{"formula": "first transition state in the aqueous cleavage of the Si-N bond of Si(NH2)2F-NHSiH3 (a cluster model of silicon nitride) by water", "case": "6 further explicit waters, in pure water, associative path; at this point: Si-O forms", "xc": "B3LYP-D4/C-PCM", "r(Si–N_leaving) [Å]": 1.718, "imaginary frequency (absolute value) [cm^-1]": 63, "forming Si–O bond distance [Å]": 2.539, "angle between the forming bond and the leaving-group bond [deg]": 82}
{"formula": "TiSi2 (titanium disilicide)", "sg": "Fddd, no. 70", "case": "C54 structure, axes b < a < c, in compression along [010], other stresses relaxed", "xc": "r²SCAN", "remark": "not checked against measurements; in r2SCAN an instability sets in before the peak", "first-peak true compressive stress of the perfect crystal [GPa]": 56.6, "engineering compressive strain at the ideal compressive strength [%]": 15.3, "theoretical strength as a fraction of the modulus of elasticity E": 0.176}
{"formula": "Mo2N", "sg": "I41/amd", "case": "Au on N's site, rich limits set by the pure elements or spontaneous vacancies, ignoring other compounds", "xc": "optB86b-vdW on r2SCAN geometries", "remark": "not checked against measurements; the host's order may not be its lowest; the perfect host can distort, which makes this less sure", "dissolution energy of Au from bulk Au (Mo-rich) [eV]": 6.79, "dissolution energy of Au from bulk Au (N-rich) [eV]": 7.29}
{"formula": "α-quartz silicon(IV) oxide", "sg": "P3221, no. 154", "case": "complex of a substitutional carbon impurity at the oxygen site and a substitutional phosphorus impurity at the silicon site (C_O–P_Si), charge 0, spin 1/2, about C1 symmetry, nucleus: Si with 3 O at 1.62 to 1.63 Å and 1 C at 1.77 Å, 1.77 Å from the atom with the most spin", "xc": "PBEsol on HSE06 geometries", "spin density integrated over the atom's Voronoi cell [electrons]": 0.024}
{"formula": "clean tungsten (110) surface", "case": "reaction Mo(MeCp)(CO)2(NO) → O* + C8H7MoNO2* (Mo(MeCp)(CO)2(NO) = dicarbonyl(methylcyclopentadienyl)(nitrosyl)molybdenum) at a full inhibitor layer of acetylacetone (enol) (bound by Hacac → C5H7O2* + ½ H2; 2.7 per nm²), 1.48 nm² cell", "xc": "optB88-vdW//r2SCAN+rVV10", "remark": "not checked against measurements; the top may be a constrained point on the way into the layer", "saddle-point energy relative to the isolated reactants [eV]": 0.30}
{"formula": "Ru(0001), with a full layer of H in fcc hollows", "case": "N atom (in C5H9N2, which has no bond to the surface; bonded to 3 C; one of 2 alike) of reacted 1,3-dimethylimidazol-2-ylidene (turned into C5H9N2 (with H from the slab, with no bond to the surface)), coverage 0.99 per nm²", "xc": "r2SCAN+rVV10", "remark": "other products may be lower", "min. N-C bond distance [Å]": 1.33, "N-C bond length (max) [Å]": 1.45, "z coordinate relative to the highest non-hydrogen atom of the slab without adsorbate [Å]": 3.6}
{"formula": "polar tetragonal (P4mm) BaTiO3(001) slab between the (001) faces of two short-circuited rhodium electrodes", "case": "16 cation planes thick, ending in TiO2 below and BaO above, fcc Rh strained to fit the film, abrupt single-domain model, polarized toward the top interface, reached by spontaneous reversal from the opposite polarity, at the interface that the polarization points toward", "xc": "r2SCAN+rVV10", "remark": "not checked against measurements", "vertical distance between the outermost film cations and the electrode's surface plane [Å]": 3.11, "buckling of the interfacial electrode plane [Å]": 0.07, "electrode Bader charge (half nearest the interface) [e/nm²]": -1.43, "average net Bader charge of the outermost O in the film [e]": -1.23, "largest outward offset of the film's O from its terminal cation layer [Å]": -0.16}
{"formula": "F⁻-induced Si–C bond scission in SiF3–CH3 (low-k SiCOH cluster model) in aqueous solution", "case": "3 further explicit waters, etchant at 1 mol/L, associative path", "xc": "B3LYP-D4/C-PCM", "remark": "this method missed its lab check", "free energy rise between the two structures that determine the ωB97M-V barrier (25 °C) [kJ mol⁻¹]": 140.1}
{"formula": "clean m-HfO2(-111)", "case": "one impact of a neutral 35 eV Ar atom, incident along the normal, on a line that passes 0.80 Å from O 1.2 Å below the top and 1.59 Å from Hf 1.2 Å below the top, slab at 0 K, depths below the host's highest atom, negative above it", "xc": "r2SCAN molecular dynamics", "remark": "one trajectory, not a mean", "ΔE_pot at 337.8 fs [eV]": 13.16}
{"formula": "amorphous phase of In-Ga-Zn-O with 2:3:1 cation stoichiometry", "case": "O atom (bonded to 1 In and 2 Ga at 1.83 to 2.09 Å), defect-free, quenched sample 1", "xc": "LAK on r2SCAN geometries", "remark": "such values missed their lab check; a learned potential made the glass", "¹⁷O NMR quadrupolar coupling parameter C_Q [MHz]": 4.21}
{"formula": "interstitial H in amorphous InGaZnO4 (cooled at 270 K/ps)", "case": "168-atom sample no. 3", "xc": "DD-PBE0", "remark": "a learned potential made the glass; the activation energy is too high, to judge by measurements", "E_m (long-range, from the deepest site), q = +1 [eV]": 1.59}
{"formula": "adsorbed NH3 on β-Si3N4(10-10) with surface densities of 4.5 nm⁻² NH2 and 4.5 nm⁻² NH", "case": "coverage 0.76 per nm², intact", "xc": "r2SCAN+rVV10", "net charge of the adsorbed species by Bader partitioning [e]": -0.01, "E_vac(after adsorption) − E_vac(before adsorption) [eV]": -0.02}
{"formula": "SbO2⁺ + Br + 2e⁻ channel in electron ionization of gaseous SbO2Br", "xc": "PBE0-D3(BJ)//ωB97X-D3(BJ)", "remark": "not checked against measurements; a ground state's spin is unsure", "thermochemical threshold at 0 K [eV]": 12.00}
{"formula": "the aqueous cleavage of the Ge-H bond of GeH(GeH3)2-H (a cluster model of germanium) by HF2⁻", "case": "2 further explicit waters, etchant at 1 mol/L, direct path with no adduct", "xc": "r2SCAN-D4/SMD//B3LYP-D4", "remark": "this method missed its lab check", "G_rel of the reactant complex (RC) at 25 °C, with the infinitely separated reactants set to zero [kJ mol⁻¹]": 28.6, "free energy barrier measured from the isolated reactants at 25 °C for forming Ge–F and breaking Ge–H with H transfer [kJ mol⁻¹]": 122.0, "ΔG of the product complex vs. separated reactants (25 °C) [kJ mol⁻¹]": 20.5}
{"formula": "amorphous phase of In-Ga-Zn-O with 2:1:3 cation stoichiometry", "case": "O atom (bonded to 4 Zn; to 1 In and 3 Zn without the defect; 3.98 Å from the defect) at an O vacancy holding one H (charge +1; as H on metal; the missing O was bonded to 1 In and 2 Zn; nearest metals Zn at 2.0 Å, Zn at 2.2 Å, In at 2.5 Å, Zn at 3.0 Å and In at 3.1 Å)", "xc": "r²SCAN", "remark": "not checked against measurements; a learned potential made the glass; without the cell's charged background, about 0.2 eV higher per unit of positive charge; with the core hole its sign may differ", "O 1s XPS binding energy shift (initial-state approximation) referenced to the mean of all O sites in the defect-free film [eV]": -0.37, "initial-state O 1s core-level shift (CLS) from the same atom's binding energy in the pristine structure [eV]": 0.36}
{"formula": "interstitial F at the metastable form of the coincidence interface of Al-terminated θ-CuAl2(001) with N-terminated WC-type TaN(0001)", "case": "one solute atom per 1.08 nm², matched at 3:15 surface cells, rotated by 15°, TaN strained by 0.1% and -3.7%", "xc": "r²SCAN", "remark": "this method missed its lab check; an idealized interface, with no sites tried inside the TaN; the clean interface may be only metastable; a lower structure may exist; the fracture surfaces are metastable; a lower, rearranged form on a fracture surface isn't counted; the host has moments that may be an artifact; the conductor would break within itself first", "Rice-Wang change in work of separation per solute atom, solute on the TaN fracture surface (negative if embrittling) [eV]": -1.46, "ΔW_sep (solute on the TaN fracture surface) [J m⁻²]": -0.22}
{"formula": "the aqueous equilibrium [SnCl(OH)3(H2O)2] ⇌ [SnCl(OH)4(H2O)]⁻ + H⁺", "xc": "ωB97M-V/C-PCM//B3LYP-D4 with no outer waters and a literature proton hydration energy", "remark": "the same calculation in ωB97M-V/SMD missed its lab check", "pK_a at 25 °C": 3.4}
{"formula": "interstitial molecular N2 in amorphous indium gallium oxide (In:Ga = 3:1)", "case": "mean over sites beside voids, Fermi level at the conduction band minimum, against N2 gas", "xc": "HSE06 (relaxed in HSE06)", "remark": "a learned potential made the glass; not checked against measurements; without dispersion", "defect formation energy E^f[X^q] for q = 0 [eV]": 1.72}
{"formula": "α-aluminium oxide", "case": "substitutional carbon impurity at the aluminum site (C_Al), charge 0, C3 symmetry, local vibrational mode: the only one, 2-fold degenerate", "xc": "r²SCAN", "mode kinetic energy fraction on the defect C": 0.70, "KE(O)/KE(mode) for O at 1.41 Å from defect C (maximum over 3 such atoms)": 0.07, "KE(O)/KE(mode) for O at 1.41 Å from defect C (2nd highest ratio of 3 such atoms)": 0.07, "kinetic energy distribution (KED) fraction for the 3rd most contributing of 3 O atoms located 1.41 Å from the defect C": 0.07}
{"formula": "P21/c HfO2 with 6.25% of the cations replaced by Gd, charge-balanced by O vacancies at 1.56% site concentration", "case": "clamped to the polar phase's (111) plane at 0% biaxial strain, in its own lowest orientation, one quasi-random Hf30Gd2O63 cell", "xc": "r2SCAN+rVV10", "remark": "not checked against measurements; the monoclinic phase is strongly distorted", "minimum pseudocubic lattice parameter [Å]": 5.082, "middle pseudocubic lattice parameter [Å]": 5.176, "largest of the three pseudocubic cell lengths [Å]": 5.375}
{"formula": "the gas-phase dissociative electron attachment e⁻ + Ru(allyl)Br(CO)3 → Ru(allyl)(CO)3⁻ + Br", "xc": "ωB97M-V//ωB97X-D3(BJ)", "remark": "not checked against measurements", "thermochemical threshold at 0 K [eV]": 1.06}
{"formula": "Cl_Si in CoSi(100) (Co/Si-terminated, site depth 0.6 Å)", "case": "Cl relaxes off the site", "xc": "BEEF-vdW on rescaled rev-vdW-DF2 geometries", "remark": "the same calculation in rev-vdW-DF2 missed its lab check on pure metals; reference state: run without spin, though it may be magnetic", "energy of the impurity at this site relative to the same kind of site 4.4 Å deep (negative means more stable here) [eV]": -3.92}
{"formula": "gaseous CF3CH2OH", "case": "name: 2,2,2-trifluoroethanol", "xc": "r2SCAN-D4//ωB97X-D3(BJ)", "remark": "this method's mean absolute error is over its lab check's limit", "vertical ionization potential [eV]": 11.26}
{"formula": "the gas-phase reaction SiF(CH3)3 → SiF(CH2)(CH3) + CH4", "xc": "optB88-vdW//PBE0-D3(BJ)", "remark": "the same calculation in ωB97M-V missed its lab check on main-group barriers", "single-step activation enthalpy at 298 K [kJ mol⁻¹]": 344.3}